First-principles data

Formula; Space group; Theory; Remark; Energy of mixing from InP and AlP in the F-43m structure [meV/atom]
tetragonal ordered Al0.5In0.5P; P-4m2; RPBE; doubtful: it includes the strain energy of another functional's geometry; 17.56